Simulation summary

DFT-r2SCAN predicts that the neutral point defect Ge_Ni in RuNiGe4 in R-3m, No. 166 (24-atom supercell) has a DOS within ~0.4 eV of EF of 0.423 states/eV per atom.
DFT-PBE gives the (0 1 0) surface of Pb6S5Se in C2/m, No. 12 (slab thickness = 18.9 Å) a valence band maximum below the vacuum level of 3.99 eV.
PBE+D3(BJ) gives a 2D sheet of WSSe in R3m, No. 160 (1L nanosheet) a formation energy of -0.65 eV per atom.
DFT-r2SCAN predicts that the (1 0 0) surface of WMo in C2/m, No. 12 (slab thickness = 13.3 Å) has a WF of 4.68 eV.
SevenNet-0+D3(BJ) (machine-learned potential) gives the point defect Se_O (site 1 of 8) in MgZnO2 in Cm, No. 8 (1 out of 16) a substitutional energy of 4.74 eV.
DFT-PBEsol predicts that the point defect B_C (site 3 of 7) in Ti2Ta3Nb2C7 in R3m, No. 160 (14.3% B substitution) has a DOS within ~0.4 eV of EF of 0.313 states/eV per atom.
DFT-r2SCAN gives the (001) surface of Ta2VC3 in Immm (18.6 Å film) (remark: doubtful: it includes the strain energy of another functional's geometry) a surface energy σ of 3.61 J m⁻².
DFT-PBE predicts that a (0001) film of Mn3Ir (about 8 Å thick, with Al for the outermost Mn) has a mean NN distance of 2.484 Å, a z_max − z_min of the atomic positions of 6.498 Å and a nearest-neighbour distance from a substitution site to the rest of the slab of 2.589 Å.
DFT-PBE predicts that the (11-20) surface of InAlO3 in R3c (5.2 Å film) has a surface energy σ of 1.08 J m⁻².
PBE+D3(BJ) gives a neutral W-on-Mo antisite (next to 6 S) in W2Mo2S7Se in Pm (24-atom cell, from the pure elements) a ΔEf of 0.19 eV.
DFT (LDA) gives CdMnO2 in R-3m, No. 166 (remark: not the ground state) a largest atomic spin magnetic moment of 4.662 μB.
PET-OMAD-S (machine-learned potential) gives diamond-cubic Ge in Fd-3m an isotropic aggregate VP of 4.683 km s⁻¹, an isotropic aggregate VS of 2.734 km s⁻¹ and a Debye characteristic temperature from elastic data of 318.4 K. When it is measured, the longitudinal speed of sound is 5.18 km/s (293 K), the transverse speed of sound is 3.18 km/s (298 K, quasi-isotropic) and the Debye temperature is 360 K (diamond, mean value).
r²SCAN+D3(BJ)-ATM+SOC predicts that a neutral P vacancy (site 1 of 2) in Ga2PAs in Cm (32-atom cell, from the pure elements) (remark: doubtful: it includes the strain energy of another functional's geometry) has a ΔEf of 3.93 eV.
LAK gives the (11-20) surface of calcium nitride hydride in P-3m1, No. 164 (slab thickness = 10.4 Å) a valence band maximum below the vacuum level of 2.74 eV.
DFT-PBE gives K2BiSbO6 in R3, No. 146 a crystal density of 4.912 g/cm3, a mean NN distance of 2.172 Å, a unit-cell edge length a of 5.646 Å, a length of lattice vector c of 18.55 Å, an average bond length from Sb to its 6 closest atoms of 2.043 Å and an average bond length from Bi to its 6 closest atoms of 2.162 Å.
DFT-PBEsol gives LuSbO3 in R-3, No. 148 a mean electronic dielectric constant ε∞ of 5.264, a n_avg (long-wavelength limit, mean over directions) of 2.294 and a linear birefringence (e-ray index minus o-ray index) of -0.103.
HSE06@PBE predicts that MoSSe in P63mc has a calculated minimum vertical band gap of 2.092 eV.
revPBE predicts that SnGeSi10 in Pm, No. 6 (remark: doubtful: the gap is so narrow that the bands may be inverted) has an electron effective mass of 0.27 m₀.
PBE+D3(BJ) predicts that nevskite (bismuth monoselenide) in P-3m1, No. 164 has a unit-cell edge length a of 4.217 Å and a length of lattice vector c of 22.61 Å. As measured, it has a = 5.99 Å (298 K).
DFT-PBEsol gives Ni3PdSiGe3 in Pm (remark: doubtful: the k-mesh, or the interpolation on it, may be too coarse) a unit-cell edge length a of 5.332 Å and a unit-cell edge length b of 3.468 Å.
WC gives the (1 1 0) surface of TiAg in P4/nmm, No. 129 (slab thickness = 4.0 Å) a WF of 3.61 eV.
DFT-r2SCAN gives a 2D sheet of CdP2SnS6 in R-3, No. 148 (1L nanosheet) (remark: doubtful: it includes the strain energy of another functional's geometry) a formation energy of -0.44 eV per atom.
MACE-MPA-0 (machine-learned potential) gives the (1 0 0) surface of Cs2LiVS4 in Fddd, No. 70 (slab thickness = 7.3 Å) a surface energy σ of 0.66 J m⁻².
DFT-r2SCAN gives EuIn2Bi2 in P-3m1 a largest atomic spin magnetic moment of 6.964 μB.
r²SCAN+rVV10 gives CdHg3Zn4Se8 in R3m, No. 160 (remark: doubtful: it includes the strain energy of another functional's geometry) a formation energy of -0.55 eV per atom.
PBE+D3(BJ) predicts that a 2D sheet of Bi2In2As3Br3 in Cm, No. 8 (2L) (remark: doubtful) has a WF of 5.24 eV.
HSE06@PBE predicts that the (1 0 0) surface of In2AlSb3 in I-4m2, No. 119 (slab thickness = 9.1 Å) has a valence band maximum below the vacuum level of 4.89 eV.
DFT-PBEsol predicts that the (0 0 1) surface of manganese disulfide in Fd-3m, No. 227 (slab thickness = 4.7 Å) has a magnetization M of 0.57 μB per atom.
DFT-PBEsol gives Sc5GaN6 in P-62m a crystal density of 4.098 g/cm3, a mean NN distance of 2.070 Å, a unit-cell edge length a of 6.304 Å, a length of lattice vector c of 4.456 Å, an average bond length from Ga to its 4 closest atoms of 2.076 Å and an average bond length from Sc to its 4 closest atoms of 2.145 Å.
DFT-PBEsol predicts that the point defect Hg_Al (next to 2 Ag, 6 Al and 4 Ta) in Ta2AgAl5 in P4/mmm, No. 123 (1 out of 20) has a unit-cell edge length a of 3.894 Å, a length of lattice vector c of 8.598 Å, an average distance from the dopant site to its 12 nearest neighbors of 2.890 Å and a volume change per atom of 0.944 %.
optB86b-vdW gives the point defect Br_Se (site 1 of 6) in HfZrSnSe6 in P3m1, No. 156 (1 out of 24) (remark: doubtful: it includes the strain energy of another functional's geometry) a substitutional energy of -0.66 eV.
DFT-PBEsol predicts that cubic strontium fluoride in Fm-3m, No. 225 has a calculated minimum vertical band gap of 6.934 eV.